Simulation summary

| formula | case | theory | remark | incorporation energy per Ca dopant from rocksalt CaO, with monoclinic HfO2 as by-product [eV per Ca] | change in vacuum-level offset upon doping (face nearer the dopants minus far face) [eV] |
|---|---|---|---|---|---|
| freestanding Hf0.5Zr0.5O2 membrane with (-111) faces and 6 cation layers, derived from the monoclinic P21/c polymorph | Ca-doped on Hf sites, 1 Ca and 1 O vacancy per 44 Å² cell, Hf and Zr alternating by plane, bare, dopants in the second cation layer | PBEsol on r²SCAN+rVV10 geometries | not checked against measurements; includes a move of the O vacancy to the surface | 0.513 | -0.68 |